With r2SCAN, we obtain for Na₂PdF₄ in P2₁/c, No. 14 an electron mass (along b) of 5.9 m_e.
Calculations on chromium diselenide (CrSe₂) in R3m, No. 160 with r2SCAN+rVV10 yield an electron mass (in the ab plane) of 1.4 m_e and an electron mass (along c) of 4.8 m_e.
With r2SCAN, we obtain for Rb2KHfOF5 in I4mm an electron mass (in the ab plane) of 0.54 m_e and an electron mass (along c) of 0.53 m_e.
With r2SCAN, we obtain for strontium gallate (SrGa₂O₄) in P2₁/c, No. 14 an electron mass (at 3° from the normal to the bc plane) of 0.41 m_e and an electron mass (across that direction) of 0.37 m_e.